compound  space group  theory  longitudinal speed of sound in a polycrystal [km/s]  transverse speed of sound in a polycrystal [km/s]  elastic Debye temperature [K]
ordered Sr₀.₅Ca₀.₅Al₂Po₄  P422, #89  PBEsol  2.732  1.531  156.7